According to r2SCAN, a (100) slab of Ag3Se4Cl (C2) has a surface energy γ of 0.12 J m⁻².

At the r2SCAN level, a (001) slab of ZrMoSi (Pnma) shows a surface energy γ of 2.53 J m⁻².

According to r2SCAN, the (112) surface of Bi2PdO4 (P4/ncc) has a surface energy γ of 0.62 J m⁻².

According to r2SCAN, a (0001) slab of WRe3 (P-6m2) has a surface energy γ of 2.80 J m⁻².

According to r2SCAN, a (105) slab of paraelectric strontium bismuth niobium oxide has a surface energy γ of 0.84 J m⁻².

At the r2SCAN+rVV10 level, a (110) slab of Ga4GeSb2Te (I-42m) shows a surface energy γ of 0.70 J m⁻².

At the r2SCAN level, the (112) surface of Cu2BeSnS4 (I-42m) (remark: may be polar) shows a surface energy γ of 0.51 J m⁻².

At the r2SCAN+rVV10 level, the (100) surface of TlSeS (C2) (remark: perhaps lowered by a distortion) shows a surface energy γ of 0.23 J m⁻².

In the lab, ZnSe (F-43m) shows a surface energy of 0.6 J/m² ((110) face, fracture energy, fracture experiments). According to r2SCAN, a (100) slab of ZnSe (zinc(II) selenide) has a surface energy γ of 0.60 J m⁻².

At the r2SCAN level, a (100) slab of Pd7Au (Fm-3m) shows a surface energy γ of 1.68 J m⁻².

At the r2SCAN+U level, a (10-2) slab of BaMgScF7 (P2_1/c) shows a surface energy γ of 0.46 J m⁻².

At the r2SCAN level, the (110) surface of Cs12K3Au4 (Im-3m) shows a surface energy γ of 0.11 J m⁻².